formula	space group	system	theory	remark	result
Sr2ScAgO4	P4/mmm	-	DFT (PBEsol)	-	lowest zone-center optical phonon frequency (negative if imaginary) 55.29 1/cm; mean clamped-ion dielectric constant 4.624; isotropically averaged refractive index n(λ → ∞) 2.150; signed birefringence (nε − nω) 0.077
Li4SrAs2 (lithium strontium arsenide)	R-3m	-	DFT (PBEsol)	-	C13 10.85 GPa; C33 86.12 GPa; C44 26.57 GPa; ν_VRH 0.167; longitudinal acoustic velocity (polycrystalline average) 5.026 km/s; isotropic aggregate VS 3.179 km/s
Ag2SnSTeSe	Cc	-	DFT (PBEsol)	-	isotropic aggregate VS 1.507 km/s; Debye temperature derived from elastic moduli 168.1 K
W2C (tungsten hemicarbide)	I4/mcm	-	MS2	-	N(E) within ~0.4 eV of EF 0.505 states/eV per atom
ordered Mg0.75Zn0.25Se	Amm2	-	DFT (PBEsol)	-	V/N 25 Å3/atom
V-Pd compound V8Pd	I4/mmm	at 3 gigapascals	HSE06 hybrid DFT	-	calculated band gap Eg 0.0 eV
ordered BeZnS0.5Te1.5	P-4m2	-	PBEsol+D3	-	average electron effective mass 0.22 m_0
ordered Cs2PtSTe0.5Se0.5	Cm	at 4 gigapascals	DFT (PBEsol)	without LO-TO splitting	maximum zone-center phonon frequency (no LO-TO splitting) 334 1/cm